Simulation summary

Q: What does r2SCAN+rVV10 give for TaWSSe3 (space group P3m1)?
A: The density of states within about 0.4 eV of the Fermi level is 0.335 states/eV per atom.

Task: estimate the PBEsol result for the Al_Ge defect in PdIrGe (space group P4/nmm, tetragonal) (on 1 of 8 sublattice sites).
Answer: density of states within about 0.4 eV of the Fermi level 0.719 states/eV per atom

Task: estimate the LDA result for TaMoCN (space group P-6m2).
Answer: density of states within about 0.4 eV of the Fermi level 0.442 states/eV per atom

Task: estimate the PBE result for NbW₂S₄Se₂ (space group Cm, monoclinic).
Answer: density of states within about 0.4 eV of the Fermi level 0.307 states/eV per atom

Q: What does PBE give for cubic Laves phase Ni₂Hf?
A: The density of states within about 0.4 eV of the Fermi level is 0.757 states/eV per atom.

Task: estimate the GFN1-xTB (tight binding) result for the Ga_Si defect in Ge₆SiC (space group P3m1, trigonal) (on 1 of 4 sublattice sites).
Answer: density of states within about 0.4 eV of the Fermi level 0.194 states/eV per atom

Task: estimate the r2SCAN result for the neutral Ca_Y defect (3-fold site) in Y₂Ca₂CAs₂ (space group P6̄m2, hexagonal) (simulation box of 28 atoms) (remark: doubtful).
Answer: density of states within about 0.4 eV of the Fermi level 0.176 states/eV per atom

Task: estimate the LDA result for WMoTi₂Ge₄Si₄ (space group C2, monoclinic).
Answer: density of states within about 0.4 eV of the Fermi level 0.384 states/eV per atom

Task: estimate the GFN1-xTB (tight binding) result for the neutral S_Se defect (next to 3 Ti) in MoTiS₂Se₂ (space group P3m1, trigonal) (simulation box of 24 atoms) (remark: doubtful: it relaxed to a cell whose proportions differ from the given one's by over 8%).
Answer: density of states within about 0.4 eV of the Fermi level 0.544 states/eV per atom

Task: estimate the PBEsol result for Al substituting for Si in orthorhombic PtSi (space group Pnma) (12.5% Al).
Answer: density of states within about 0.4 eV of the Fermi level 0.218 states/eV per atom

Q: What does PBEsol give for Br substituting for Te in NiAs-type CrTe (space group P63/mmc) (5.56% Br)?
A: The density of states within about 0.4 eV of the Fermi level is 0.669 states/eV per atom, the spin polarisation near the Fermi level is 34.18 %, the net spin moment of the cell is 63.72 μB and the largest spin moment on one atom is 3.375 μB.

Task: estimate the PBE result for the Y_La defect in CaCu5-type Ni₅La (space group P6/mmm, hexagonal) (x_Y = 25%).
Answer: density of states within about 0.4 eV of the Fermi level 1.113 states/eV per atom, spin polarisation near the Fermi level -33.11 %, net spin moment of the cell 5.699 μB and largest spin moment on one atom 0.361 μB

Q: What does PBE+D4 give for AlCd₂AgTe₄ (space group Pmm2, orthorhombic)?
A: The density of states within about 0.4 eV of the Fermi level is 0.050 states/eV per atom.

Task: estimate the PBE+D3(BJ) result for Bi substituting for Ta (next to 3 S and 3 Se) in TaWS2Se2 (space group P3m1) (1 in 6).
Answer: density of states within about 0.4 eV of the Fermi level 0.313 states/eV per atom

Q: What does optB86b-vdW give for the neutral Nᵢ defect in ZrHfCN (space group P4/mmm, tetragonal) (simulation box of 32 atoms)?
A: The density of states within about 0.4 eV of the Fermi level is 0.232 states/eV per atom.

Task: estimate the revTPSS result for CuCo (space group P4/mmm, tetragonal).
Answer: density of states within about 0.4 eV of the Fermi level 0.847 states/eV per atom, spin polarisation near the Fermi level -63.43 % and largest spin moment on one atom 1.784 μB

Task: estimate the PBEsol result for Hf2ZrTiSi8 (space group Pm).
Answer: density of states within about 0.4 eV of the Fermi level 0.244 states/eV per atom

Task: estimate the PBEsol result for Mo₂W₃Ta₂ (space group Fmm2, orthorhombic).
Answer: density of states within about 0.4 eV of the Fermi level 0.520 states/eV per atom

Q: What does LDA (VWN) give for BaGe₃ (space group P6₃/mmc, hexagonal)?
A: The density of states within about 0.4 eV of the Fermi level is 0.317 states/eV per atom.

Q: What does PBE give for MgPtZn (space group Imma)?
A: The density of states within about 0.4 eV of the Fermi level is 0.288 states/eV per atom.

Task: estimate the GFN1-xTB (tight binding) result for the Bi_Pt defect in a sheet of PtSe₂ (x_Bi = 25%).
Answer: density of states within about 0.4 eV of the Fermi level 0.366 states/eV per atom

Task: estimate the PBEsol result for the Hg_Ga defect in ordered In₀.₅Ga₀.₅Te (space group R3̄m, rhombohedral) (on 1 of 7 sublattice sites).
Answer: density of states within about 0.4 eV of the Fermi level 0.386 states/eV per atom

Q: What does PBEsol give for the Pb_Ta defect (site 1 of 2) in Ta₃Zr₂C₅ (space group C2/m, monoclinic) (x_Pb = 11.1%)?
A: The density of states within about 0.4 eV of the Fermi level is 0.283 states/eV per atom.

Task: estimate the r2SCAN result for Ge substituting for Al (site 2 of 5) in WCrAl10 (space group P312) (1 in 30).
Answer: density of states within about 0.4 eV of the Fermi level 0.237 states/eV per atom

Task: estimate the AM05 result for the Ag_Ni defect in Ni₂YSi₂ (space group I4/mmm, tetragonal) (on 1 of 10 sublattice sites).
Answer: density of states within about 0.4 eV of the Fermi level 0.569 states/eV per atom

Task: estimate the optB88-vdW result for Ti substituting for Lu in fluorite-type LuH2 (space group Fm-3m) (1 in 8).
Answer: density of states within about 0.4 eV of the Fermi level 0.222 states/eV per atom

Task: estimate the PBEsol result for the Pb_Ge defect (next to 2 Ge, 2 Ni and 4 Pd) in NiPdGeSi (space group Pm, monoclinic) (on 1 of 8 sublattice sites).
Answer: density of states within about 0.4 eV of the Fermi level 0.301 states/eV per atom

Task: estimate the PBE result for the Bi_Ti defect in a sheet of TiSe₂ (x_Bi = 8.33%).
Answer: density of states within about 0.4 eV of the Fermi level 0.244 states/eV per atom

Task: estimate the LDA result for a nanosheet of MoTiTe₄.
Answer: density of states within about 0.4 eV of the Fermi level 0.712 states/eV per atom

Task: estimate the PBEsol result for the neutral Hf_Zr defect in ordered Hf₀.₅Zr₀.₅N (space group P4/nmm, tetragonal) (simulation box of 32 atoms).
Answer: density of states within about 0.4 eV of the Fermi level 0.302 states/eV per atom

Task: estimate the rev-vdW-DF2 result for the neutral Si_Ti defect in C54 TiSi₂ (simulation box of 36 atoms).
Answer: density of states within about 0.4 eV of the Fermi level 0.402 states/eV per atom

Q: What does PBEsol give for the neutral Nᵢ defect in InTe (space group Fm3̄m, cubic) (simulation box of 32 atoms)?
A: The density of states within about 0.4 eV of the Fermi level is 0.405 states/eV per atom.